Calculations on rock-salt ScSb (space group Fm-3m) with PBEsol yield a mass density of 5.666 g/cm³, a mean distance to the closest neighbouring atom of 2.902 Å, a unit-cell edge length a of 5.803 Å and a mean Sc-site bond distance (CN = 6) of 2.902 Å. In the lab, it shows a = 5.86 Å (rock-salt). Calculations on scandium gallium aluminum arsenide (Sc3Ga2Al3As8) (space group Cmm2) with PET-OMAD-S (machine-learned potential) yield a frequency of the lowest Γ-point optical mode (negative values denote imaginary frequencies) of 31.82 cm-1. With PBEsol, we obtain for the Co-In compound Co7In (space group Fm-3m) an enthalpy of formation of 0.2 eV per atom. With r2SCAN, we obtain for indium gallium antimonide (In2GaSb3) (space group C2/m) (C2/m order) a theoretical band gap Eg of 0.0 eV. With HSE06, we obtain for Ga2Zn6Ag3BO12 (space group I222) a theoretical band gap Eg of 1.7 eV. With SevenNet-0+D3(BJ) (machine-learned potential), we obtain for lanthanum lutetium tantalum oxide (LaLu2TaO7) (space group Cmcm) (+1.5% biaxial strain in the (001) plane) an E_strain of 5.242 meV/atom and an avg. in-plane stress (+ = tension) of 4.168 GPa. Calculations on lanthanum copper selenide (LaCuSe) (space group P4/nmm) (on the lattice of LaAuSe) with r2SCAN yield a near-Fermi-level density of states (DOS, window half-width ≈ 0.2 eV) of 0.081 states/eV per atom. Calculations on LiRhS2 (space group R-3m) with PBEsol (remark: without LO-TO splitting) yield a highest-frequency Γ mode without LO–TO splitting of 320 cm-1. Calculations on Hg2Mg4S3Se3 (space group P3m1) with GLLB-SC yield a directionally averaged hole effective mass (harmonic mean) of 0.461 m_0. Calculations on γ-Cu3Sn (space group Fm-3m) (at 16 GPa) with PBEsol+D3(BJ) yield a near-Fermi-level density of states (DOS, window half-width ≈ 0.2 eV) of 0.188 states/eV per atom and a Fermi velocity averaged over the Fermi surface of 13.46 10⁵ m/s. Calculations on ZrTeHI (space group R3m) with HSE06+D3(BJ) yield a theoretical band gap Eg of 1.7 eV. With rev-vdW-DF2, we obtain for HfSTe (space group R-3m) (at 4 GPa) a near-Fermi-level density of states (DOS, window half-width ≈ 0.2 eV) of 0.286 states/eV per atom. With r²SCAN+D3(BJ), we obtain for TaWMoS6 (space group Cm) a near-Fermi-level density of states (DOS, window half-width ≈ 0.2 eV) of 0.288 states/eV per atom. With rSCAN, we obtain for strontium palladium hydride (Sr2PdH4) (space group I4/mmm) a theoretical band gap Eg of 1.1 eV. Calculations on the La-Co-Pb compound LaCoPb (space group P4/nmm) with MACE-MPA-0 (machine-learned potential) (remark: without LO-TO splitting) yield a highest-frequency Γ mode without LO–TO splitting of 141 cm-1. Calculations on HfTiPtS6 (space group Cm) with rVV10 yield a frequency of the lowest Γ-point optical mode (negative values denote imaginary frequencies) of -67.43 cm-1. Calculations on HgSiSe (space group P3m1) (at 3 GPa) with r2SCAN yield a near-Fermi-level density of states (DOS, window half-width ≈ 0.2 eV) of 0.275 states/eV per atom and a Fermi velocity averaged over the Fermi surface of 8.108 10⁵ m/s. Calculations on scheelite-type lutetium vanadate (space group I41/a) (-3.6% biaxial strain in the (110) plane, other dimensions held) with HSE06 yield a theoretical minimum vertical band gap of 4.084 eV. As measured, unstrained LuVO4 (I41/amd) has a band gap of 3.8 eV (single crystal). With MACE-MPA-0+D3(BJ) (machine-learned potential), we obtain for lithium metaarsenite (LiAsO2) (space group P4/nmm) an enthalpy of formation of -1.5 eV per atom. Calculations on titanium tin platinum telluride (TiSn2Pt2Te10) (space group P3m1) with rev-vdW-DF2 yield an enthalpy of formation of -0.3 eV per atom. Calculations on RbCeS2 (space group R-3m) (+4.5% shear strain between [11-20] and [0001]) with HSE06 yield a largest on-site spin moment of 0.983 μB. With TPSS, we obtain for the Ta-W compound Ta3W (space group Immm) a near-Fermi-level density of states (DOS, window half-width ≈ 0.2 eV) of 0.927 states/eV per atom and a Fermi velocity averaged over the Fermi surface of 5.025 10⁵ m/s. With HSE06+D3, we obtain for ordered In0.5Al0.5Cl3 (space group C2) a unit-cell edge length a of 6.225 Å, a b-axis length of 10.78 Å, a unit cell dimension c of 6.389 Å, a mass density of 2.899 g/cm³, a mean distance to the closest neighbouring atom of 2.353 Å and a conventional unit cell angle β of 108.7 °. Calculations on ordered Ta0.5Nb0.5Ru2 (space group P-3m1) with r2SCAN yield an average volume per atom of 15 Å3/atom. Calculations on Hf3IrPdIn3 (space group P-6) with r2SCAN yield a near-Fermi-level density of states (DOS, window half-width ≈ 0.2 eV) of 0.360 states/eV per atom. Calculations on V2CAs2 (space group R-3m) (-0.75% biaxial strain in the (0001) plane) with rev-vdW-DF2 yield an E_strain of 1.580 meV/atom and an avg. in-plane stress (+ = tension) of -2.141 GPa. With r2SCAN, we obtain for Au2AgPSe4 (space group I-42m) an average volume per atom of 25 Å3/atom. Calculations on Sr4SiGeO8 (space group Cmmm) with r2SCAN yield an average volume per atom of 13 Å3/atom. With PBEsol, we obtain for PbAg4GeS6 (space group Cm) (at 8 GPa) an average volume per atom of 18 Å3/atom. Calculations on K2TeBr4I2 (space group C2/m) (-1% biaxial strain in the (010) plane) with r2SCAN yield an electron band mass of 0.58 m_0. Calculations on Ge3Sn3S4Se2 (space group C2/m) with PET-MAD-S 1.6 (machine-learned potential) (remark: without LO-TO splitting) yield a highest-frequency Γ mode without LO–TO splitting of 222 cm-1. With PET-MAD-S 1.6 (machine-learned potential), we obtain for Mg2Ge2NSb3 (space group C2) an enthalpy of formation of -0.1 eV per atom.